Formula & Case & Functional & Remark & Result \\
\hline
amorphous indium-zinc oxide (2:1 In:Zn) & In atom (bonded to 6 O; 3.28 Å from the defect) at an O vacancy holding two H (charge +2; as one H on metal and a hydroxyl; the missing O was bonded to 4 In; nearest metals In at 1.9 Å, In at 2.4 Å, In at 2.5 Å, In at 2.9 Å and Zn at 3.5 Å) & HSE06 on r2SCAN geometries & such values missed their lab check, which had only other elements; a learned potential made the glass & nuclear quadrupole interaction constant C_Q(¹¹⁵In) -355 MHz \\
amorphous indium-gallium oxide (1:1 In:Ga) & In atom (bonded to 5 O; 3.78 Å from the defect) at interstitial H (charge +1; as a hydroxyl; nearest metals Ga at 2.5 Å, In at 2.6 Å, In at 2.9 Å, Ga at 3.1 Å and Ga at 3.2 Å) & LAK on r2SCAN geometries & such values missed their lab check, which had only other elements; a learned potential made the glass & nuclear quadrupole interaction constant C_Q(¹¹⁵In) -138 MHz \\
amorphous indium-zinc oxide (5:1 In:Zn) & In atom (bonded to 5 O; 3.87 Å from the defect) at an O vacancy (charge +2; the missing O was bonded to 3 In; nearest metals In at 1.9 Å, In at 2.1 Å, In at 3.0 Å, In at 3.6 Å and In at 3.7 Å) & r²SCAN & such values missed their lab check, which had only other elements; a learned potential made the glass; includes a lasting rearrangement of the glass & nuclear quadrupole interaction constant C_Q(¹¹⁵In) -182 MHz; η (EFG) 0.15 \\
amorphous indium gallium zinc oxide with an atomic ratio of In:Ga:Zn = 3:2:1 & In atom (bonded to 5 O; 3.20 Å from the defect) at an O vacancy (charge +2; the missing O was bonded to 2 In, 1 Ga and 1 Zn; nearest metals In at 2.5 Å, Zn at 2.5 Å, In at 2.6 Å, Ga at 3.1 Å and Ga at 3.1 Å) & r²SCAN & such values missed their lab check, which had only other elements; a learned potential made the glass & nuclear quadrupole interaction constant C_Q(¹¹⁵In) -154 MHz; η (EFG) 0.43 \\
glassy In2O3 & In atom (with a share of the trapped electrons; neighbours O at 2.15, 2.15, 2.18, 2.21 and 2.45 Å; nearest metal In at 2.86 Å; 2.67 Å from the defect) at interstitial H (charge -1; as a hydroxyl; nearest metals In at 2.4 Å, In at 2.5 Å, In at 2.7 Å, In at 2.9 Å and In at 2.9 Å) & r²SCAN & such values missed their lab check, which had only other elements; a learned potential made the glass; it may ionize in a larger cell; metals trap two of the electrons, and in HSE06 such forms are almost never as stable as charge +1; includes a lasting rearrangement of the glass & nuclear quadrupole interaction constant C_Q(¹¹⁵In) 223 MHz; η (EFG) 0.12 \\
amorphous indium gallium zinc oxide with an atomic ratio of In:Ga:Zn = 3:1:1 & In atom (with a share of the trapped electrons; neighbours O at 2.12, 2.16, 2.31 and 2.39 Å; nearest metal Zn at 3.13 Å; 1.86 Å from the defect) at an O vacancy (charge 0; the missing O was bonded to 4 In; nearest metals In at 1.9 Å, In at 2.3 Å, In at 2.6 Å, In at 2.6 Å and In at 2.8 Å) & r²SCAN & such values missed their lab check, which had only other elements; a learned potential made the glass; it may ionize in a larger cell & nuclear quadrupole interaction constant C_Q(¹¹⁵In) -162 MHz; η (EFG) 0.56 \\
amorphous indium gallium zinc oxide with an atomic ratio of In:Ga:Zn = 4:1:1 & In atom (with a share of the trapped electrons; neighbours O at 2.13, 2.19, 2.21 and 2.24 Å; nearest metal In at 2.87 Å; 4.19 Å from the defect) at interstitial H (charge -1; as a hydroxyl; nearest metals In at 2.5 Å, In at 2.5 Å, Zn at 2.5 Å, In at 2.8 Å and In at 3.0 Å) & HSE06 on r2SCAN geometries & such values missed their lab check, which had only other elements; a learned potential made the glass; metals trap two of the electrons, and in HSE06 such forms are almost never as stable as charge +1; includes a lasting rearrangement of the glass; the sign means little, as η is near 1 & nuclear quadrupole interaction constant C_Q(¹¹⁵In) -136 MHz; η (EFG) 0.89 \\
amorphous indium gallium zinc oxide with an atomic ratio of In:Ga:Zn = 10:1:1 & In atom (bonded to 5 O; to 6 O without the defect; 2.47 Å from the defect) at an O vacancy (charge +2; the missing O was bonded to 2 In and 1 Zn; nearest metals Zn at 1.7 Å, In at 2.5 Å, In at 2.6 Å, In at 3.4 Å and In at 3.5 Å) & r²SCAN & such values missed their lab check, which had only other elements; a learned potential made the glass & nuclear quadrupole interaction constant C_Q(¹¹⁵In) 168 MHz; η (EFG) 0.53 \\
amorphous indium-zinc oxide (1:2 In:Zn) & In atom (bonded to 6 O at 2.10 to 2.31 Å), undefected host, quenched structure no. 5 & LAK on r2SCAN geometries & such values missed their lab check, which had only other elements; a learned potential made the glass & nuclear quadrupole interaction constant C_Q(¹¹⁵In) -170 MHz \\
amorphous indium-gallium oxide (2:1 In:Ga) & In atom (bonded to 6 O; to 5 O without the defect; 2.53 Å from the defect) at interstitial H (charge +1; as a hydroxyl; nearest metals In at 2.5 Å, In at 2.5 Å, In at 2.8 Å, In at 3.0 Å and In at 3.1 Å) & r²SCAN & such values missed their lab check, which had only other elements; a learned potential made the glass & nuclear quadrupole interaction constant C_Q(¹¹⁵In) 285 MHz; η (EFG) 0.41 \\